Calculated properties

Na2MnP (P4/nmm) | DFT-r2SCAN | enthalpy of formation: -0.5 eV atom⁻¹
RbGaH2 (Cmcm) | DFT-r2SCAN | enthalpy of formation: -0.3 eV atom⁻¹
MgAl2S4 (I-42m) | DFT-PBE | enthalpy of formation: -1.2 eV atom⁻¹
Sc2Hf2ZrPt5 (P4/mmm) | DFT-r2SCAN | enthalpy of formation: -1.1 eV atom⁻¹
CsCr5Te6Se2 (C2/m) | DFT-PBE | enthalpy of formation: -0.4 eV atom⁻¹
Pa2O5 (Cmmm) | DFT-r2SCAN | enthalpy of formation: -3.8 eV atom⁻¹
Ga2SO2(SO4)2F2 (Cm) | r2SCAN+rVV10 | enthalpy of formation: -1.7 eV atom⁻¹
K2HgSn (Cmcm) | DFT-r2SCAN | enthalpy of formation: -0.3 eV atom⁻¹